DFT results

r2SCAN with HSE06 band edges run on wurtz-kesterite Cu2S4SiZn, point defect P_{Si} finished: spectral width of the emission at T = 300 K (h⁺ capture, initial q = 0) = 0.39 eV
r2SCAN with HSE06 band edges run on B3FMg5O9 (Pnma, No. 62), point defect F_{O}, position 8d, fractional coordinates 0.01, 0.14, 0.81, growth limit with the lowest E_form for this defect finished: ΔH_f (E_F = E_VBM + E_g/2) = 1.04 eV